First-principles data

Si, substitutional Se impurity complexed with a substitutional Zn impurity, charge +1, spin 1/2, about Cs symmetry, nucleus: Si with 4 Si at 2.35 to 2.36 Å, 3.8 Å from the atom with the most spin, mean of 2 alike, the lower in isotropic coupling's size of 2 such / hybrid DFT (HSE06) (remark: probably depends on the cell's size; the isotropic part lacks core polarization) / ²⁹Si HFC Axx (principal value of smallest magnitude) -1.08 MHz / ²⁹Si hyperfine parameter A2 (principal values ordered by magnitude) -1.14 MHz / ²⁹Si principal hyperfine coupling constant of largest magnitude -8.48 MHz
α-Ga2O3 (space group R-3c), Be on Ga's site / r2SCAN with HSE06 band edges (remark: may be too deep; the carriers may be the host's own; a charge may not be stable; the host's gap may be too narrow; the carriers probably lie mostly on the host's atoms; this method missed its lab check) / charge-state transition level (3+/2+) referenced to the VBM 0.38 eV / charge-state transition level (3+/2+) under the CBM 4.26 eV
interstitial F in amorphous In-Ga oxide (In:Ga = 3:1) / DFT (r2SCAN) (remark: a learned potential made the glass; not checked against measurements; a lower hop is often missed; one hop doesn't show how mobile it is) / std. dev. over sites of the minimum single-hop F migration energy, charge state -1 0.41 eV
wurtzite GaN (space group P63mc), Ca on Ga's site next to S on N's site, net spin 1 μB at charge +1 and 0 μB at charge 0 / DD-r2SCAN / configuration coordinate displacement ΔQ for the +1/0 transition 1.94 amu^½ Å / max. atomic displacement, +1/0 0.13 angstrom